DFT results

BaCo2O4 [Cmc2_1], transition: Néel by r²SCAN+U fit to orders -> mean-field Néel temperature by the fit to orders 1013 K, Curie-Weiss temperature by the fit to orders -1092 K, magnon bandwidth by the fit to orders 142 meV, magnon speed by the fit to orders 32.6 km/s
CrCs2F4 [P4/mmm], transition: Néel by r²SCAN+U fit to orders, mean field -> mean-field Néel temperature by the fit to orders 208 K
FeO2Rb [P4_12_12], transition: Néel by r²SCAN+U fit to orders, mean field -> mean-field Néel temperature by the fit to orders 1337 K
alpha-F3Fe, transition: Néel by r²SCAN+U fit to orders -> mean-field Néel temperature by the fit to orders 531 K, Curie-Weiss temperature by the fit to orders -566 K, magnon bandwidth by the fit to orders 55 meV, magnon speed by the fit to orders 18.3 km/s [lab value: Curie-Weiss temperature -600 K (rhombohedral, approximate)]
rhombohedral FeLaO3 [R-3c], transition: Néel by r²SCAN+U fit to orders, mean field -> mean-field Néel temperature by the fit to orders 930 K
Co2PtS3 [P4_2/mmc] by r²SCAN+rVV10 fit to orders, mean field -> mean-field Néel temperature by the fit to orders 571 K
Sr2Fe2O5 [C2/c], transition: Néel by r²SCAN+rVV10 fit to orders, mean field -> mean-field Néel temperature by the fit to orders 1417 K
FeGaS3 [Cmc2_1], transition: Néel by r²SCAN+rVV10 fit to orders, mean field -> mean-field Néel temperature by the fit to orders 2431 K
Li4Fe6O11 [C2], transition: Néel by r²SCAN fit to orders -> mean-field Néel temperature by the fit to orders 1660 K, Curie-Weiss temperature by the fit to orders -2090 K
FeO2Tl [R-3c], transition: Néel by r²SCAN+U fit to orders, mean field -> mean-field Néel temperature by the fit to orders 1227 K
As2CuKMn2 [I4_1md], transition: Néel by r²SCAN fit to orders -> mean-field Néel temperature by the fit to orders 1149 K, Curie-Weiss temperature by the fit to orders -2061 K, magnon bandwidth by the fit to orders 149 meV, magnon speed by the fit to orders 36.7 km/s
LaLiO6Tc2 [R32], transition: Néel by r²SCAN fit to orders -> mean-field Néel temperature by the fit to orders 1088 K, Curie-Weiss temperature by the fit to orders -1415 K, magnon bandwidth by the fit to orders 188 meV, magnon speed by the fit to orders 59.7 km/s